When a F atom occupying a Te lattice site in Ge4TeSe3 [R3m] is calculated with r2SCAN+rVV10 with HSE06 band edges (remark: further charges may be stable), the transition level above valence band (+1/-1) is 0.34 eV and the transition level below conduction band (+1/-1) is 0.03 eV.
When a (001)-oriented Fe5SiB2 surface [I4/mcm] (terminated by half a layer of Si, with 2 Fe beneath) is calculated with r²SCAN, the surface energy is 2.30 J/m².